Compound	Space group	Theory	Result
tetragonal MnCdCu$_2$S$_4$	I-42m	r²SCAN	manganese electric field gradient (V$_{zz}$) -1.91 ×10²¹ V/m²; asymmetry parameter η of the Mn EFG tensor 0.00; abs(C$_Q$) for Mn 15.2 MHz; highest Mn NQR frequency 4.56 MHz; sulfur electric field gradient (V$_{zz}$) -0.17 ×10²¹ V/m²; asymmetry parameter η of the S EFG tensor 0.09
HfTi3Si4	Pm	r²SCAN	unscreened plasma frequency 2.46 eV; root-mean-square Fermi velocity 3.93 ×10⁵ m/s; product of electrical resistivity ρ and carrier mean free path λ 32.8 ×10⁻¹⁶ Ω m²; minimum plasma energy ħω_p 2.42 eV; maximum Drude plasma frequency 2.51 eV; product of resistivity and electron mean free path along the most favourable axis 30.7 ×10⁻¹⁶ Ω m²
monoclinic AuNiCa$_4$	C2/c	r²SCAN	magnitude of the spin contribution to the nickel magnetic moment in the presence of SOC 0.21 μ_B
La3GaTe2	Fddd	r2SCAN+rVV10	Bader volume averaged over La sites 25.1 Å^3; Bader volume averaged over Ga sites 38.2 Å^3; Bader volume averaged over Te sites 42.7 Å^3
tetragonal Au$_2$IrSc	P4/mmm	r²SCAN	real part of the dielectric constant at a wavelength of 633 nm 0.61; imaginary part of the dielectric function at 633 nm 49
orthorhombic PdScAs	Pnma	r²SCAN	colour parameter L* 77; a* 1; b* (CIELAB color) 3; CIELAB chroma 3
monoclinic ErCeRb$_2$Se$_4$	P2/m	r2SCAN+rVV10	electron effective mass 1.40 mₑ
hexagonal pentamolybdenum trisilicide	-	r²SCAN	small-sphere absorption in water over the 400–700 nm range 11 μm²/μm³; small-sphere absorption in water over the 700–1350 nm range 5.1 μm²/μm³
monoclinic HgCsGeSe$_3$	C2/m	r2SCAN+SOC	energy separation of the spin-split valence bands 0.00 meV; k-linear spin-splitting coefficient of the valence band 0.00 eV Å; spin splitting of the conduction band 0.00 meV; conduction-band spin-splitting coefficient α 0.00 eV Å
NaPu3S4	Cmmm	r²SCAN	volume per atom 23.2 Å3/atom
orthorhombic Pd$_5$BaSb$_2$	Immm	r²SCAN	unscreened Drude plasma frequency ħω_p 3.32 eV; lowest bare plasma energy over all polarisations 2.62 eV; lowest plasmon energy 12.26 eV; quasi-static Q$_{LSPR}$ (−ε$_1$/ε$_2$) at 633 nm 0.14; total solar absorptance of an opaque surface 44 %; VLT (10 nm film) 35 %
tetragonal Zn$_2$Au$_2$Y	I4/mmm	r²SCAN	wavelength of the reflectance dip 500 nm; R at the reflectance dip 47 %